Calculated properties

Crystal; Functional; Remark; Thermochemical threshold at 0 K [eV]
formation of the BCl₂⁺/Br⁻ ion pair in electron collisions with free BCl₂Br molecules; CCSD(T)//ωB97X-D3(BJ); not checked against measurements; 8.32